HSE run on N substituting for O near the a-HfO₂/a-InGa₃Zn₂O₈ interface, 1.1 Å into the amorphous HfO2 from interface 1, at a site bonded to 3 Hf (remark: one site in one model; this method missed its lab check) finished: Fermi-contact term A_iso for N-14, atom of highest spin density, q = 0 = 20.7 MHz